Q: What does r2SCAN give for NbTa$_8$V$_5$ (Pm) (remark: doubtful: it includes the strain energy of another functional's geometry)?
A: The E$_{mix}$ (ref. Ta$_4$Nb$_3$ and Ta$_4$V$_3$, both R$\bar{3}$m) is 5.517 meV per atom.